Computed values

1. α-quartz silicon(IV) oxide, Ir interstitial, charge +1, spin 1, about C2 symmetry, nucleus: O with 2 Si at 1.61 to 1.62 Å, 3.59 Å from the atom with the most spin, mean of 2 alike: PBEsol on HSE06 geometries isotropic part of the ¹⁷O hyperfine tensor -0.93 MHz, anisotropic ¹⁷O hyperfine coupling constant b (A∥ = a + 2b) -0.31 MHz, ¹⁷O NQCC -5.07 MHz, atomic spin population (Voronoi partitioning) 0.004 electrons
2. alpha-aluminum(III) oxide, substitutional C on the Al site, charge 0, spin 1/2, about C3 symmetry, nucleus: O with 1 C at 1.40 Å and 3 Al at 1.95 to 2.19 Å, 1.4 Å from the atom with the most spin, mean of 3 alike: r2SCAN on HSE06 geometries (remark: in a test radical the isotropic part was over 25% off the all-electron value) isotropic part of the ¹⁷O hyperfine tensor -41.2 MHz, anisotropic ¹⁷O hyperfine coupling constant b (A∥ = a + 2b) -11.8 MHz
3. monoclinic hafnium(IV) oxide (space group P2₁/c), Co interstitial, charge +2, spin 1/2, about Ci symmetry, nucleus: O with 4 Hf at 2.16 to 2.27 Å, 2.61 Å from the atom with the most spin, mean of 2 alike: r2SCAN on HSE06 geometries (remark: in a test radical the isotropic part was over 25% off the all-electron value) isotropic part of the ¹⁷O hyperfine tensor -19.0 MHz, anisotropic ¹⁷O hyperfine coupling constant b (A∥ = a + 2b) -5.07 MHz
4. ordered Hf₀.₅Zr₀.₅O₂ (space group Pc), hafnium–oxygen divacancy, polar orthorhombic phase, Hf and Zr in alternate (001) planes, charge -3, spin 1/2, on the O site with 2 Hf and 1 Zr at a mean 2.11 Å, about C1 symmetry, nucleus: O with 1 Hf at 1.94 Å and 1 Zr at 1.99 Å, 3.07 Å from the atom with the most spin: PBEsol on HSE06 geometries isotropic part of the ¹⁷O hyperfine tensor -8.17 MHz, anisotropic ¹⁷O hyperfine coupling constant b (A∥ = a + 2b) -1.15 MHz, ¹⁷O NQCC -0.87 MHz, atomic spin population (Voronoi partitioning) 0.034 electrons
5. wurtzite zinc monoxide, complex formed by substitutional N on the O site and a Zn vacancy defect, charge +1, spin 1, about C1 symmetry, nucleus: O with 4 Zn at 1.93 to 2.00 Å, 3.18 Å from the atom with the most spin: DD-PBE0 on HSE06 geometries isotropic part of the ¹⁷O hyperfine tensor -3.91 MHz, anisotropic ¹⁷O hyperfine coupling constant b (A∥ = a + 2b) -1.47 MHz, ¹⁷O NQCC -0.61 MHz, atomic spin population (Voronoi partitioning) 0.016 electrons
6. HfSiO4 (space group I41/amd), vacancy of Si, charge +1, spin 3/2, about Cs symmetry, nucleus: O with 1 O at 1.31 Å and 2 Hf at 2.15 to 2.79 Å, 5.59 Å from the atom with the most spin: DD-PBE0 on HSE06 geometries (remark: this charge is never the stable one; a lower, rearranged state exists; the state is in doubt; the ground state is unsure) isotropic part of the ¹⁷O hyperfine tensor -14.0 MHz, anisotropic ¹⁷O hyperfine coupling constant b (A∥ = a + 2b) -27.7 MHz, ¹⁷O NQCC -13.8 MHz, atomic spin population (Voronoi partitioning) 0.463 electrons
7. indium gallium zinc oxide (space group P2/m), complex formed by substitutional Mg on the Zn site and a F interstitial, Ga and Zn ordered in rows, charge 0, spin 1/2, about C1 symmetry, nucleus: O with 1 Ga at 1.81 Å, 1 Zn at 2.08 Å and 1 Mg at 2.18 Å, with the most spin: PBEsol on HSE06 geometries (remark: a lower, rearranged state exists) isotropic part of the ¹⁷O hyperfine tensor -28.7 MHz, anisotropic ¹⁷O hyperfine coupling constant b (A∥ = a + 2b) -79.7 MHz, ¹⁷O NQCC -6.93 MHz, atomic spin population (Voronoi partitioning) 0.509 electrons
8. rutile (titanium(IV) oxide), O vacancy defect, charge +1, spin 1/2, about Cs symmetry, nucleus: O with 3 Ti at 1.87 to 2.05 Å, 2.05 Å from the atom with the most spin: r2SCAN on HSE06 geometries (remark: the defect's images may have set the spin's place; its structure isn't quite that of the measured centre; in a test radical the isotropic part was over 25% off the all-electron value) isotropic part of the ¹⁷O hyperfine tensor 3.11 MHz, anisotropic ¹⁷O hyperfine coupling constant b (A∥ = a + 2b) -1.21 MHz